Simulation summary

When orthorhombic LaNi$_2$Al$_3$ [No. 63] (r2SCAN-optimized geometry, lattice parameters a > b > c) is calculated with HSE06, the ballistic conductance per area (across the (111) plane) is 0.358 ×10¹⁵ S/m².
When Ti2GaN [P63/mmc] (r2SCAN structure) is calculated with PBEsol, the ballistic conductance per area (across the (0001) plane) is 0.460 ×10¹⁵ S/m², the ballistic conductance per area (across the (10-10) plane) is 0.428 ×10¹⁵ S/m², the ballistic conductance per area (across the (11-20) plane) is 0.423 ×10¹⁵ S/m² and the ballistic conductance per area (across the (10-11) plane) is 0.442 ×10¹⁵ S/m².
When orthorhombic YOsB$_2$ [No. 62] (at the r2SCAN equilibrium geometry, lattice constants ordered b < a < c) is calculated with r2SCAN, the ballistic conductance per area (across the (001) plane) is 0.209 ×10¹⁵ S/m², the ballistic conductance per area (across the (100) plane) is 0.263 ×10¹⁵ S/m², the ballistic conductance per area (across the (010) plane) is 0.226 ×10¹⁵ S/m², the ballistic conductance per area (across the (110) plane) is 0.241 ×10¹⁵ S/m², the ballistic conductance per area (across the (101) plane) is 0.227 ×10¹⁵ S/m² and the ballistic conductance per area (across the (011) plane) is 0.221 ×10¹⁵ S/m².
We ran LAK on orthorhombic Cu$_3$Al [No. 59] (in the setting with a < b) (remark: not checked against measurements) and found that its ballistic conductance per area (across the (001) plane) is 0.912 ×10¹⁵ S/m², its ballistic conductance per area (across the (100) plane) is 1.06 ×10¹⁵ S/m², its ballistic conductance per area (across the (010) plane) is 0.918 ×10¹⁵ S/m², its ballistic conductance per area (across the (110) plane) is 0.988 ×10¹⁵ S/m², its ballistic conductance per area (across the (101) plane) is 1.00 ×10¹⁵ S/m² and its ballistic conductance per area (across the (011) plane) is 0.937 ×10¹⁵ S/m².
When orthorhombic LiIrB [No. 70] (r2SCAN-relaxed structure, a < b < c) is calculated with HSE06, the ballistic conductance per area (across the (111) plane) is 0.120 ×10¹⁵ S/m².
We ran HSE06 on LuPd2Sn [Fm-3m] (r2SCAN structure) and found that its ballistic conductance per area (across the (001) plane) is 0.522 ×10¹⁵ S/m², its ballistic conductance per area (across the (110) plane) is 0.551 ×10¹⁵ S/m² and its ballistic conductance per area (across the (111) plane) is 0.567 ×10¹⁵ S/m².
We ran PBEsol on rhombohedral Rh$_3$InPbS$_2$ [No. 166] (geometry optimized at the r²SCAN level) and found that its ballistic conductance per area (across the (0001) plane) is 0.107 ×10¹⁵ S/m², its ballistic conductance per area (across the (10-10) plane) is 0.192 ×10¹⁵ S/m², its ballistic conductance per area (across the (11-20) plane) is 0.190 ×10¹⁵ S/m² and its ballistic conductance per area (across the (10-11) plane) is 0.187 ×10¹⁵ S/m².
We ran HSE06 on rhombohedral Cs$_4$Au$_7$Sn$_2$ [No. 166] (geometry optimized at the r²SCAN level) and found that its ballistic conductance per area (across the (0001) plane) is 0.188 ×10¹⁵ S/m², its ballistic conductance per area (across the (10-10) plane) is 0.120 ×10¹⁵ S/m², its ballistic conductance per area (across the (11-20) plane) is 0.117 ×10¹⁵ S/m² and its ballistic conductance per area (across the (10-11) plane) is 0.124 ×10¹⁵ S/m².
When CaPtGe2 [Immm] (r2SCAN structure, axes a < b < c) is calculated with LAK, the ballistic conductance per area (across the (001) plane) is 0.285 ×10¹⁵ S/m², the ballistic conductance per area (across the (100) plane) is 0.433 ×10¹⁵ S/m², the ballistic conductance per area (across the (010) plane) is 0.225 ×10¹⁵ S/m², the ballistic conductance per area (across the (110) plane) is 0.395 ×10¹⁵ S/m², the ballistic conductance per area (across the (101) plane) is 0.426 ×10¹⁵ S/m² and the ballistic conductance per area (across the (011) plane) is 0.248 ×10¹⁵ S/m².
We ran r2SCAN+SOC on thiospinel CuIr$_2$S$_4$ (geometry optimized at the r²SCAN level) and found that its ballistic conductance per area (across the (001) plane) is 0.267 ×10¹⁵ S/m², its ballistic conductance per area (across the (110) plane) is 0.281 ×10¹⁵ S/m² and its ballistic conductance per area (across the (111) plane) is 0.284 ×10¹⁵ S/m².
When Pt2Mo-type VNi$_2$ [No. 71] (r2SCAN-relaxed structure, a < b < c) is calculated with LAK, the ballistic conductance per area (across the (001) plane) is 0.570 ×10¹⁵ S/m², the ballistic conductance per area (across the (100) plane) is 1.50 ×10¹⁵ S/m², the ballistic conductance per area (across the (010) plane) is 1.11 ×10¹⁵ S/m², the ballistic conductance per area (across the (110) plane) is 1.35 ×10¹⁵ S/m², the ballistic conductance per area (across the (101) plane) is 1.43 ×10¹⁵ S/m² and the ballistic conductance per area (across the (011) plane) is 1.02 ×10¹⁵ S/m².
We ran LAK on CaPdCd [Pnma] (r2SCAN structure, axes b < a < c) and found that its ballistic conductance per area (across the (111) plane) is 0.513 ×10¹⁵ S/m².
We ran PBEsol on B2 AuCd [Pm-3m] (remark: not checked against measurements; the lattice has imaginary phonons at 295 K in one or more functionals) and found that its ballistic conductance per area (across the (001) plane) is 0.830 ×10¹⁵ S/m², its ballistic conductance per area (across the (110) plane) is 0.808 ×10¹⁵ S/m², its ballistic conductance per area (across the (111) plane) is 0.840 ×10¹⁵ S/m² and its ballistic conductance per area (mean over all planes) is 0.821 ×10¹⁵ S/m².
We ran r2SCAN+SOC on orthorhombic NbPSe [No. 71] (r2SCAN-relaxed structure, a < b < c) and found that its ballistic conductance per area (across the (111) plane) is 0.346 ×10¹⁵ S/m².
When orthorhombic BaIrIn$_4$ [No. 51] (r2SCAN-relaxed structure, b < c < a) is calculated with r2SCAN+SOC, the ballistic conductance per area (across the (111) plane) is 0.282 ×10¹⁵ S/m².
When monoclinic AuAl [No. 11] is calculated with TASK (remark: not checked against measurements), the ballistic conductance per area (across the (001) plane) is 0.635 ×10¹⁵ S/m², the ballistic conductance per area (across the (100) plane) is 0.405 ×10¹⁵ S/m², the ballistic conductance per area (across the (010) plane) is 0.475 ×10¹⁵ S/m², the ballistic conductance per area (across the (110) plane) is 0.488 ×10¹⁵ S/m², the ballistic conductance per area (across the (101) plane) is 0.559 ×10¹⁵ S/m² and the ballistic conductance per area (across the (011) plane) is 0.550 ×10¹⁵ S/m².